When a Ge dangling bond (backed by two Si and one Ge) with added OH near the interface of SiO2 on relaxed Si0.5Ge0.5(001) (located in Si0.5Ge0.5, interface 2 at a distance of 0.5 Å) is calculated with r²SCAN (remark: one site in one model; shallow levels aren't counted; a lower structure may be missing), the charge state with the lowest formation energy at every Fermi level in the Si0.5Ge0.5 gap is 0.00 e.

We ran collision-limit rate theory on ωB97M-V//ωB97X-D3(BJ) on the gas-phase ligand exchange TaHBr4 + BH3 → TaH2Br3 + BH2Br (remark: not checked against measurements; no saddle was found, and the real rate may be far lower) and found that its upper bound on log10(reaction probability per collision) at 100 °C (high-pressure limit) is -6.2, its upper bound on log10(reaction probability per collision) at 200 °C (high-pressure limit) is -4.7, its upper bound on log10(reaction probability per collision) at 300 °C (high-pressure limit) is -3.7 and its upper bound on log10(reaction probability per collision) at 400 °C (high-pressure limit) is -3.0.

When B_i diffusion in titanium disilicide (#63) (path involves Si kick-out, forming B_Si) is calculated with r²SCAN (remark: not checked against measurements; one hop wasn't confirmed by a DFT saddle, so a barrier may be higher; reaching this path from the most stable site may cost more), the migration barrier for 3D diffusion without ZPE correction is 1.70 eV and the E_m (3D diffusion, with ZPE) is 1.64 eV.

When the Sr–H complex (Sr_La–H_i) in A-type lanthanum sesquioxide (charge 0, atom: O with 1 H at 0.98 Å, 5 La at 2.72 to 2.95 Å and 1 Sr at 2.97 Å, 1.0 Å from the defect) is calculated with HSE06 ΔSCF on r²SCAN geometries (remark: such values missed their lab check), the O 1s binding energy shift with respect to the corresponding site in the pristine bulk is 2.86 eV and the O 1s XPS chemical shift vs. the mean of all oxygen sites in the defect-free crystal is 2.60 eV.

We ran r²SCAN+rVV10//rev-vdW-DF2 on the fragmentation of surface-bound Mo(NH2)(PF3)4 into surface-bound Mo(PF3)4 and NH2 on the (001) face of beta-Mo2N terminated by molybdenum and nitrogen (remark: the same calculation in rev-vdW-DF2 missed its lab check; only an estimate, as no saddle converged) and found that its activation energy from the adsorbed reactant is 0.98 eV.

We ran CCSD(T) with a fixed core hole on r²SCAN+rVV10 geometries on a C atom (bonded to 3 H and Si) of gaseous methylsilane (SiH3Me) (isolated molecule) and found that its C 1s XPS peak shift in binding energy, referenced to C with 4 bonded H neighbours in CH4 vapour is -0.49 eV.

When the Ca–In complex (Ca_Ga–In_Ga) in wurtzite gallium mononitride (#186) (charge +1, spin 1, about Cs symmetry, nucleus: In with 4 N at 2.08 to 2.12 Å, part of the defect, 4.83 Å from the atom with the most spin) is calculated with DD-PBE0 on HSE06 geometries, the ¹¹⁵In nuclear quadrupole coupling constant is -72.4 MHz and the atomic spin population (Voronoi partitioning) is 0.000 electrons.

We ran r²SCAN on r²SCAN+rVV10 geometries on a surface Mo atom (bonded to 2 H and 10 Mo, and to 2 C of the adsorbate; level with the adsorbate-free surface's top heavy atom) beside reacted SiH3(NEt2) (split into C4H11NSi (on Mo) and 2 × H (on Mo)) on bare Mo(110) (coverage 0.89 per nm²) (remark: other products may be lower) and found that its Bader effective charge of molybdenum in the ground state is 0.31 e and its atoms-in-molecules (AIM) charge on Mo with the core vacancy present and its charge counted is -0.13 e.